Calculated properties

When an unsupported (0001) slab of corundum-type α-Al₂O₃ (space group R-3c) containing 7 cation layers (hkl in the 4.8 × 4.8 × 13.0 Å setting, 2×2 supercell, unpassivated, 2 Mg-substituted Al sites and 1 O vacancy per 78 Å² cell, dopants in the first cation layer from the surface) is calculated with one-shot HSE06 on r2SCAN+rVV10 orbitals and geometries (remark: not checked against measurements; the k-mesh can miss a band edge), the E_vac − E_VBM at the surface closest to the dopants is 5.51 eV, the ionisation potential of the surface furthest from the dopants is 6.70 eV, the electron affinity (E_vac − EC), near-dopant face is 1.27 eV, the electron affinity (EA) at the face farther from the dopants is 2.46 eV and the computed E_gap (counting any surface states) is 4.24 eV.

When a freestanding 7-cation-layer (010) slab cleaved from bulk C2/m β-Ga₂O₃ (pristine surface, indexed using lattice parameters 12.2, 3.0 and 5.8 Å) is calculated with r2SCAN+rVV10 (remark: the same calculation in HSE06 missed its lab check; the k-mesh can miss a band edge), the bulk-referenced ionization potential (average of the two surfaces) is 8.46 eV.

We ran one-shot HSE06 on r2SCAN+rVV10 orbitals and geometries on a free-standing (011) film of 8 cation layers cut from polar orthorhombic (Pca21) HfO2 (polar axis c, bare) (remark: this method missed its lab check; it may have no barrier to the lower form; only metastable; the k-mesh can miss a band edge) and found that its IP (bulk VBM, P⁺ surface) is 6.08 eV and its ionisation energy from the bulk band edge (polarisation's negative face) is 8.13 eV.

We ran r2SCAN+rVV10 on an isolated slab with 6 metal-atom layers built from bulk ferroelectric Pca21 ZrO₂ in the (010) orientation (polar axis c, 2×1 cell, bare, doped with 2 N for O and 1 O vacancy per 54 Å² cell, dopants in the outermost cation layer) (remark: not checked against measurements; the k-mesh can miss a band edge) and found that its E_vac − E_VBM at the surface closest to the dopants is 6.73 eV, its ionisation potential of the surface furthest from the dopants is 7.79 eV, its electron affinity (E_vac − EC), near-dopant face is 3.15 eV, its electron affinity (EA) at the face farther from the dopants is 4.21 eV and its computed E_gap (counting any surface states) is 3.58 eV.

We ran one-shot HSE06 on r2SCAN+rVV10 orbitals and geometries on an unsupported (100) nanosheet comprising 8 cationic layers of t-Hf₀.₅Zr₀.₅O₂ (P42/nmc) (indices in the a, b, c = 3.6, 3.6, 5.2 Å setting, Hf/Zr alternating plane by plane, after adsorption of 1 HF per side per 37 Å² cell) (remark: not checked against measurements; it may have no barrier to the lower form; sensitive to the arrangement of H; only metastable; the k-mesh can miss a band edge) and found that its energy from the valence band maximum to the vacuum level (average of both surfaces) is 8.29 eV, its mean of the top- and bottom-surface EAs is 2.44 eV and its computed E_gap (counting any surface states) is 5.85 eV.

When an isolated slab with 6 metal-atom layers built from bulk ferroelectric Pca21 Hf₀.₅Zr₀.₅O₂ in the (100) orientation (polar axis c, Hf and Zr in alternate planes, 1×2 cell, bare, doped with 1 La for Hf and 1 F for O per 51 Å² cell, dopants in the outermost cation layer at the face with the lower vacuum level before doping) is calculated with one-shot HSE06 on r2SCAN+rVV10 orbitals and geometries (remark: not checked against measurements; the doped film is only metastable; the k-mesh can miss a band edge), the ionisation energy at the face with the higher vacuum level before doping is 8.36 eV, the surface ionization energy, face with the lower undoped-film vacuum level is 7.28 eV, the χ, face with the higher vacuum level pre-doping is 2.98 eV, the electron affinity of the surface that had the lower vacuum level before doping is 1.90 eV and the computed E_gap (counting any surface states) is 5.38 eV.

When a free-standing ZrO₂ slab (parent phase: monoclinic P21/c, orientation: (111), cation layers: 6) (clean film with 2 Al on the Zr sublattice and 1 O vacancy per cell (A = 49 Å²), Al in the center layers) is calculated with r2SCAN+rVV10 (remark: not checked against measurements; the k-mesh can miss a band edge), the surface ionization potential on the side where the vacuum level lies higher is 7.11 eV, the ionization energy of the surface with the lower vacuum level is 6.71 eV, the electron affinity referenced to the higher of the slab's two vacuum levels is 3.15 eV, the χ (surface with lower E_vac) is 2.75 eV and the computed E_gap (counting any surface states) is 3.96 eV.

We ran r2SCAN+rVV10 on a free-standing (0001) film of 4 cation layers cut from hexagonal (P-3m1) La2O3 (indexed on a 3.9 × 3.9 × 6.1 Å cell, at -2% biaxial strain, bare) (remark: not checked against measurements; the k-mesh can miss a band edge) and found that its energy from the valence band maximum to the vacuum level (average of both surfaces) is 6.06 eV, its mean of the top- and bottom-surface EAs is 1.55 eV and its computed E_gap (counting any surface states) is 4.51 eV.

We ran r2SCAN+rVV10 on a freestanding (001)-oriented film of GeO₂ in the α-PbO₂ structure (Pbcn, 6 cation layers thick) (2×1 slab supercell, top and bottom each binding 5 H₂O per 46 Å² cell, (hkl) in the 4.3 × 5.3 × 4.8 Å setting) (remark: the same calculation in HSE06 missed its lab check; some molecules are loosely bound and turn easily; sensitive to the arrangement of H; the k-mesh can miss a band edge) and found that its bulk-referenced ionization potential (average of the two surfaces) is 7.33 eV.

When zb-GaN (F-43m) (110) free-standing film of 10 cation layers (2×2 slab supercell, top and bottom each binding 3 HF per 57 Å² cell, (hkl) in the 4.5 × 4.5 × 4.5 Å setting) is calculated with one-shot HSE06 on r2SCAN+rVV10 orbitals and geometries (remark: not checked against measurements; sensitive to the arrangement of H; the k-mesh can miss a band edge), the energy from the valence band maximum to the vacuum level (average of both surfaces) is 7.74 eV, the mean of the top- and bottom-surface EAs is 4.83 eV and the computed E_gap (counting any surface states) is 2.91 eV.

When an unsupported (101) nanosheet comprising 6 cationic layers of t-ZrO₂ (P42/nmc) (indices based on a 3.6 × 3.6 × 5.2 Å cell, 2 H₂O uptake on each face, 1 Sr on the Zr sublattice with 1 O vacancy per 45 Å² cell, dopants in the innermost layers) is calculated with r2SCAN+rVV10 (remark: not checked against measurements; sensitive to the arrangement of H; the k-mesh can miss a band edge), the surface ionization potential on the side where the vacuum level lies higher is 6.98 eV, the ionization energy of the surface with the lower vacuum level is 6.85 eV, the electron affinity referenced to the higher of the slab's two vacuum levels is 2.49 eV, the χ (surface with lower E_vac) is 2.36 eV and the computed E_gap (counting any surface states) is 4.49 eV.

We ran one-shot HSE06 on r2SCAN+rVV10 orbitals and geometries on a free-standing HfO₂ slab (parent phase: monoclinic P21/c, orientation: (001), cation layers: 6) (p(2×1), clean surfaces, 2 substitutional Lu at Hf sites with 1 O vacancy per 53 Å² cell, dopants in the middle of the film) (remark: not checked against measurements; the k-mesh can miss a band edge; 4f levels left out) and found that its surface ionization potential on the side where the vacuum level lies higher is 8.18 eV, its ionization energy of the surface with the lower vacuum level is 7.99 eV, its electron affinity referenced to the higher of the slab's two vacuum levels is 3.31 eV, its χ (surface with lower E_vac) is 3.13 eV and its computed E_gap (counting any surface states) is 4.86 eV.